Simulation summary

Within DFT-r2SCAN, the (100) surface of YCuO3 in Pnma (ending in 2 O over Y, from the bulk band edges) is found to have a conduction band minimum below the vacuum level of 5.67 eV.
Within DFT-r2SCAN, the (1 1 2) surface of scheelite-type ReRbO<sub>4</sub> (outermost layer O, subsurface O and O, from the bulk band edges) is found to have a conduction band minimum below the vacuum level of 3.23 eV.
The (0 1 0) surface of PdMg<sub>2</sub>O<sub>4</sub> in Cmmm (outermost layer O, subsurface 2 Mg, from the bulk band edges) was studied in DFT-HSE06, where its conduction band minimum below the vacuum level equals 3.37 eV.
The (0 1 0) surface of olivine-type GaYCaO<sub>4</sub> (outermost layer a half layer of Ca, subsurface O, from the bulk band edges) was studied in DFT-r2SCAN, where its conduction band minimum below the vacuum level equals 1.55 eV.
Within DFT-HSE06, the (0 0 1) surface of Ag<sub>2</sub>BaTe<sub>2</sub> in Pnma (outermost layer BaTe, subsurface Ag, from the bulk band edges) is found to have a conduction band minimum below the vacuum level of 2.34 eV.
Within r2SCAN+rVV10, the (1 0 -1) surface of GaCs<sub>6</sub>Sb<sub>3</sub> in P2<sub>1</sub>/m (outermost layer Cs, subsurface 2 Cs, Sb, Cs and 2 Sb, from the bulk band edges) is found to have a conduction band minimum below the vacuum level of 0.89 eV.
Within r2SCAN+U, the (001) surface of angelellite (Fe4O3(AsO4)2) in P-1 (ending in O over Fe, from the bulk band edges) is found to have a conduction band minimum below the vacuum level of 4.60 eV.
Within DFT-HSE06, the (0 1 0) surface of ScMnBa<sub>2</sub>S<sub>5</sub> in Cmc2<sub>1</sub> (outermost layer S, subsurface S and Mn, from the bulk band edges) is found to have a conduction band minimum below the vacuum level of 4.95 eV.
The (11-20) surface of AgC<sub>2</sub>N<sub>3</sub> in P3<sub>1</sub>21 (outermost layer AgC<sub>2</sub>N<sub>4</sub> (out of Ag<sub>3</sub>C<sub>2</sub>N<sub>4</sub>), subsurface 2 C, 2 N, Ag<sub>3</sub>C<sub>2</sub>N<sub>4</sub> and 2 C, from the bulk band edges) was studied in r2SCAN+rVV10, where its conduction band minimum below the vacuum level equals 3.28 eV.
The (101) surface of SrSnO3 in Imma (ending in O over Sn2O2, from the bulk band edges) was studied in DFT-r2SCAN, where its conduction band minimum below the vacuum level equals 3.50 eV.
Within DFT-HSE06, the (10-11) surface of ScRbO<sub>2</sub> in R-3m (outermost layer a half layer of Rb, subsurface O, from the bulk band edges) is found to have a conduction band minimum below the vacuum level of -1.90 eV.
The (1 1 0) surface of WAl<sub>2</sub>O<sub>6</sub> in P4<sub>2</sub>/mnm (outermost layer O (out of 3 O), subsurface 2 O (out of 3 O) and Al<sub>4</sub>W<sub>2</sub>O<sub>6</sub>, from the bulk band edges) was studied in DFT-r2SCAN, where its conduction band minimum below the vacuum level equals 5.97 eV.
Within DFT-HSE06, the (0 0 1) surface of MoInO<sub>4</sub> in P2<sub>1</sub>/c (outermost layer O, subsurface O and Mo, from the bulk band edges) is found to have a conduction band minimum below the vacuum level of 4.82 eV.
Within DFT-r2SCAN, the (001) surface of Sr2RhF7 in P21/c (ending in Sr over F, F and F, from the bulk band edges) is found to have a conduction band minimum below the vacuum level of 2.70 eV.
The (1 0 0) surface of PdSeO<sub>3</sub> in P2<sub>1</sub>/m (outermost layer Se, subsurface 3 O, from the bulk band edges) was studied in r2SCAN+rVV10, where its conduction band minimum below the vacuum level equals 3.39 eV.
The (0 2 1) surface of monoclinic As<sub>2</sub>Se<sub>3</sub> (outermost layer 2 Se, subsurface As, from the bulk band edges) was studied in DFT-HSE06, where its conduction band minimum below the vacuum level equals 4.19 eV.
Within DFT-HSE06, the (103) surface of tetragonal Ba2YCu3O6 in P4/mmm (ending in O over O and O, from the bulk band edges) is found to have a conduction band minimum below the vacuum level of 2.96 eV.
The (2 0 -1) surface of Ba<sub>3</sub>Bi<sub>2</sub>P<sub>4</sub>O<sub>16</sub> in C2/c (outermost layer BiO, subsurface 3 O, from the bulk band edges) was studied in DFT-r2SCAN, where its conduction band minimum below the vacuum level equals 2.21 eV.
Within DFT-r2SCAN, the (0 1 -1) surface of V<sub>2</sub>Zn<sub>2</sub>O<sub>7</sub> in P-1 (outermost layer O, subsurface 2 O, from the bulk band edges) is found to have a conduction band minimum below the vacuum level of 4.98 eV.
The (0 1 0) surface of InCa<sub>3</sub>N<sub>3</sub> in Cmcm (outermost layer In, subsurface Ca<sub>2</sub>N<sub>3</sub>, from the bulk band edges) was studied in DFT-HSE06, where its conduction band minimum below the vacuum level equals 2.97 eV.
The (0 0 1) surface of CuLa<sub>2</sub>S<sub>4</sub> in P2<sub>1</sub>/c (outermost layer S, subsurface La, from the bulk band edges) was studied in DFT-r2SCAN, where its conduction band minimum below the vacuum level equals 2.24 eV.
The (0001) surface of minrecordite (CaZnC<sub>2</sub>O<sub>6</sub>) (outermost layer a half layer of Zn, subsurface CO<sub>3</sub>, from the bulk band edges) was studied in DFT-r2SCAN, where its conduction band minimum below the vacuum level equals 1.79 eV.
Within DFT-HSE06, the (01-12) surface of Lu<sub>4</sub>Ba<sub>3</sub>O<sub>9</sub> in R32 (outermost layer O, subsurface Ba, from the bulk band edges) is found to have a conduction band minimum below the vacuum level of 0.25 eV.
Within DFT-HSE06, the (110) surface of Ca2GeS4 in Pnma (ending in S over S, from the bulk band edges) is found to have a conduction band minimum below the vacuum level of 3.65 eV.